r2SCAN meta-GGA gives Al$_{2}$Au$_{6}$Mn (C2/m, no. 12) a 3d orbital population per Mn atom (occupied states) of 5.5, an occupied Mn 3d band center relative to the Fermi level of -3.42 eV, a 5d orbital population per Au atom (occupied states) of 9.7, an occupied Au 5d band center relative to the Fermi level of -5.14 eV, a 3p orbital population per Al atom (occupied states) of 2.5 and an occupied Al 3p band center relative to the Fermi level of -4.57 eV.

r2SCAN meta-GGA gives Ir$_{3}$ScB$_{4}$ (P6$_{3}$/m, no. 176) a 3d orbital population per Sc atom (occupied states) of 1.9, an occupied Sc 3d band center relative to the Fermi level of -3.73 eV, a 5d orbital population per Ir atom (occupied states) of 7.8, an occupied Ir 5d band center relative to the Fermi level of -4.19 eV, a 2p orbital population per B atom (occupied states) of 2.5 and an occupied B 2p band center relative to the Fermi level of -5.43 eV.

r2SCAN+rVV10 predicts that LaLiCs$_{2}$I$_{6}$ (P-3m1, no. 164) has a 5p orbital population per Cs atom (occupied states) of 6.0, a barycentre of the filled part of the Cs 5p band referenced to the valence band edge E$_{v}$ of -7.56 eV, a 5d orbital population per La atom (occupied states) of 1.9, a 4f orbital population per La atom (occupied states) of 0.2, a barycentre of the filled part of the La 4f band referenced to the valence band edge E$_{v}$ of -0.73 eV and a 5p orbital population per I atom (occupied states) of 5.5.

r2SCAN meta-GGA predicts that tetragonal PaTc2Ga (P4/mmm) has a 4s orbital population per Ga atom (occupied states) of 1.0, an occupied Ga 4s band center relative to the Fermi level of -7.07 eV, a 4p orbital population per Ga atom (occupied states) of 2.0 and an occupied Ga 4p band center relative to the Fermi level of -2.94 eV.

r2SCAN meta-GGA gives Sn$_{2}$AuY$_{2}$ (C2/m, no. 12) a 5p orbital population per Sn atom (occupied states) of 3.0 and an occupied Sn 5p band center relative to the Fermi level of -2.83 eV.

r2SCAN meta-GGA gives Sc4Zr (I4/m) a 3d orbital population per Sc atom (occupied states) of 1.8, an occupied Sc 3d band center relative to the Fermi level of -0.88 eV, a 4d orbital population per Zr atom (occupied states) of 3.4 and an occupied Zr 4d band center relative to the Fermi level of -0.89 eV.

r2SCAN+rVV10 gives Cd(H$_{2}$PO$_{3}$)$_{2}$·H$_{2}$O (P-1, no. 2) a 2p orbital population per O atom (occupied states) of 5.1 and a barycentre of the filled part of the O 2p band referenced to the valence band edge E$_{v}$ of -2.70 eV.

r2SCAN meta-GGA gives AlNbPt$_{2}$ (P4/mmm, no. 123) a 5d orbital population per Pt atom (occupied states) of 9.0, an occupied Pt 5d band center relative to the Fermi level of -4.56 eV, a 4d orbital population per Nb atom (occupied states) of 4.2, an occupied Nb 4d band center relative to the Fermi level of -2.64 eV, a 3p orbital population per Al atom (occupied states) of 2.3 and an occupied Al 3p band center relative to the Fermi level of -5.53 eV.